Simulation summary

Compound, Space group, Case, Method, Remark, Work function [eV]
(001)-oriented monoclinic PtSbAs surface, P21/c, 9.4 Å thick film, TM, -, 4.81
NbPt2, -, "(110)-cut slab, thickness ~10 Å, Ta replacing the outermost Nb atoms", WC, -, 4.97
Y4AsTe3, I4/mmm, "(100) surface, 6.0 Å film", N12, -, 2.99
Sc2SbS, R3m, "(11-20) surface, 9.3 Å film", mBEEF, -, 3.99
(10-10)-oriented trigonal Mn3Rh2Pt surface, P-3m1, 11.1 Å thick film, vdW-DF2, -, 4.22
(11-20)-oriented rhombohedral SrCaNiZn surface, R3m, 8.3 Å thick film, r2SCAN, -, 2.90
(11-20)-oriented trigonal Mo3MnGa2C2 surface, P3m1, 4.5 Å thick film, PBEsol, -, 4.15
CaNiSi2, -, "(11-20)-cut slab, ~8 Å thick, indexed on the ordered crystal's axes", SG4, -, 3.90
(010)-oriented orthorhombic Ru3GaAl2 surface, Cmmm, 6.3 Å thick film, HSE03, -, 4.90
MgTi2Mo, P4/mmm, "(110) surface, 9.1 Å film", WC, -, 3.84
(100)-oriented orthorhombic CaAu2Al surface, Pnma, 3.7 Å thick film, HSE06, -, 3.69
(100)-oriented tetragonal Hf4NbC5 surface, I4/m, 7.2 Å thick film, HSE06, -, 3.19
(100)-oriented monoclinic VTaC2 surface, C2/m, 12.9 Å thick film, r2SCAN+SOC, -, 3.88
(100)-oriented tetragonal SrNiSiN surface, P4/nmm, 3.7 Å thick film, r2SCAN, -, 2.65
(101)-oriented tetragonal Zr4PtAg surface, P4/mmm, 9.5 Å thick film, MS-PBEl, -, 3.03
(100)-oriented tetragonal GdCr2Si2 surface, I4/mmm, 7.6 Å thick film, r2SCAN, doubtful, 4.06